DFT results

When Ti2MoAu (space group P4/mmm, #123) is calculated with r2SCAN+SOC, the density of states within about 0.2 eV of the Fermi energy is 0.786 states/eV per atom and the average Fermi velocity is 3.138 10⁵ m/s.
We ran LAK on ZrSi2 (space group Cmcm, #63) and found that its density of states within about 0.2 eV of the Fermi energy is 0.228 states/eV per atom.
When Pb4SiGe5 (space group Cm, #8) is calculated with AM05, the density of states within about 0.2 eV of the Fermi energy is 0.130 states/eV per atom.
When HfVTi2N4 (space group I4/mmm, #139) is calculated with DFT-PBEsol (remark: not the ground state; doubtful), the density of states within about 0.2 eV of the Fermi energy is 0.566 states/eV per atom, the Hill shear modulus is 175.6 GPa, the Young's modulus (Voigt–Reuss–Hill average) is 440.1 GPa, the C11 is 625.7 GPa, the C12 is 134.3 GPa and the C13 is 128.1 GPa.